Calculations on wurtzite AlN with 8.33% of the anions replaced by P (supercell of Al48P4N44, σij = 0 for all components) with DFT (PBEsol) (remark: the same calculation in r2SCAN+rVV10 missed its lab check) yield a kt² of 7.0 %. Calculations on wurtzite ZnO with Cd on 25% of the cation sites ((0001) film at +3% biaxial strain, one quasi-random Zn36Cd12O48 cell) with DFT (LDA) (remark: not checked against measurements; the gap is narrow, which makes responses unsure) yield a kt² of 19.7 %. Calculations on wurtzite-type GaN with scandium on 41.7% of the cation sites, filling adjoining basal planes sequentially (supercell of Ga28Sc20N48, σij = 0 for all components) with DFT (PBEsol) (remark: not checked against measurements) yield a kt² of 4.0 %. With DFT (LDA), we obtain for Sc-substituted wurtzite GaN (50% cation-site substitution) ((0001)-oriented film at +2% biaxial strain, single Ga24Sc24N48 special quasirandom structure) (remark: not checked against measurements) a kt² of 42.3 %. Calculations on wurtzite Zn0.67Mg0.33O with S on 4.17% of the anion sites (stress-free, one quasi-random Zn32Mg16O46S2 cell) with hybrid DFT (HSE06) (remark: not checked against measurements) yield a kt² of 10.9 %. With DFT (PBEsol), we obtain for Lu-substituted wurtzite GaN (50% cation-site substitution) (zero pressure, one Ga24Lu24N48 SQS) (remark: not checked against measurements) a kt² of 21.4 %. Calculations on wurtzite AlN with P on 4.17% of the anion sites (stress-free, Al48P2N46 cell) with hybrid DFT (HSE06) (remark: the same calculation in r2SCAN+rVV10 missed its lab check) yield a kt² of 6.8 %. Calculations on B-substituted wurtzite GaN (8.33% cation-site substitution) ((0001)-oriented film at 0% biaxial strain, single Ga44B4N48 special quasirandom structure) with DFT (PBEsol) (remark: not checked against measurements) yield a kt² of 0.9 %. Calculations on (Mg, Hf)-codoped w-AlN with Mg on 16.7% and Hf on 16.7% of cation sites ((0001)-oriented film at 0% biaxial strain, single Al32Mg8Hf8N48 special quasirandom structure) with DFT (PBEsol) (remark: the same calculation in r2SCAN+rVV10 missed its lab check) yield a kt² of 20.3 %. With hybrid DFT (HSE06), we obtain for wurtzite ZnO with Li on 16.7% of the cation sites and B on 16.7% of the cation sites (stress-free, one quasi-random Zn32Li8B8O48 cell) (remark: not checked against measurements) a kt² of 8.0 %. With hybrid DFT (HSE06), we obtain for wurtzite Al0.83Sc0.17N with La on 16.7% of the cation sites (stress-free, one quasi-random Al32Sc8La8N48 cell) (remark: the same calculation in r2SCAN+rVV10 missed its lab check) a kt² of 10.5 %. With DFT (PBEsol), we obtain for wurtzite AlN doped with Zr (6.25% of cation sites), charge-compensated by cation vacancies (2.08% of cation sites) ((0001)-oriented film at -1% biaxial strain, single Al44Zr3N48 special quasirandom structure) (remark: the same calculation in r2SCAN+rVV10 missed its lab check) a kt² of 11.5 %. With hybrid DFT (HSE06), we obtain for wurtzite Al0.67Sc0.33N with Mg on 2.08% of the cation sites and O on 2.08% of the anion sites (stress-free, one quasi-random Al31Sc16MgN47O cell) (remark: the same calculation in r2SCAN+rVV10 missed its lab check) a kt² of 23.8 %. Calculations on wurtzite AlN with In on 8.33% of the cation sites ((0001) film at 0% biaxial strain, one quasi-random Al44In4N48 cell) with DFT (LDA) (remark: the same calculation in r2SCAN+rVV10 missed its lab check) yield a kt² of 7.1 %. Calculations on C/O co-substituted wurtzite-type Al0.67Sc0.33N with anion fractions x_C = 2.08% and x_O = 2.08% (zero pressure, one Al32Sc16CN46O SQS) with hybrid DFT (HSE06) (remark: the same calculation in r2SCAN+rVV10 missed its lab check) yield a kt² of 20.8 %. Calculations on Mg/O co-substituted wurtzite AlN (8.33% of cation sites Mg, 8.33% of anion sites O) (zero pressure, one Al44Mg4N44O4 SQS) with DFT (r2SCAN) (remark: the same calculation in r2SCAN+rVV10 missed its lab check) yield a kt² of 7.7 %. With DFT (PBEsol), we obtain for Gd-substituted wurtzite Al0.75Sc0.25N (16.7% cation-site substitution) (zero pressure, one Al28Sc12Gd8N48 SQS) (remark: the same calculation in r2SCAN+rVV10 missed its lab check) a kt² of 20.5 %. Calculations on wurtzite Al0.75Sc0.25N doped with Hf (6.25% of cation sites), charge-compensated by cation vacancies (2.08% of cation sites) ((0001)-oriented film at +2% biaxial strain, single Al32Sc12Hf3N48 special quasirandom structure) with DFT (PBEsol) (remark: the same calculation in r2SCAN+rVV10 missed its lab check; functionals disagree widely) yield a kt² of 44.1 %. With r²SCAN+rVV10, we obtain for wurtzite Al0.67Sc0.33N with Zn on 18.8% of the cation sites and compensating vacancies on 6.25% of the N sites (stress-free, one quasi-random Al23Sc16Zn9N45 cell) (remark: this method missed its lab check) a kt² of 21.6 %. Calculations on wurtzite AlN with Ca on 16.7% of the cation sites and Si on 16.7% of the cation sites ((0001) film at -1% biaxial strain, one quasi-random Al32Ca8Si8N48 cell) with r²SCAN+rVV10 (remark: this method missed its lab check; functionals disagree widely) yield a kt² of 2.2 %. Calculations on wurtzite Zn0.67Mg0.33O doped with Al (12.5% of cation sites), charge-compensated by cation vacancies (6.25% of cation sites) (zero pressure, one Zn23Mg16Al6O48 SQS) with DFT (PBEsol) (remark: not checked against measurements) yield a kt² of 16.5 %. With r²SCAN+rVV10, we obtain for wurtzite ZnO with uncompensated vacancies on 4.17% of the O sites (stress-free, Zn48O46 cell) (remark: not checked against measurements) a kt² of 8.2 %. Calculations on In-substituted wurtzite AlN (4.17% cation-site substitution) (zero pressure, one Al46In2N48 SQS) with DFT (PBEsol) (remark: the same calculation in r2SCAN+rVV10 missed its lab check) yield a kt² of 7.1 %. Calculations on Sc-substituted wurtzite GaN (16.7% cation-site substitution) ((0001)-oriented film at -1% biaxial strain, single Ga40Sc8N48 special quasirandom structure) with DFT (PBEsol) (remark: not checked against measurements) yield a kt² of 2.5 %.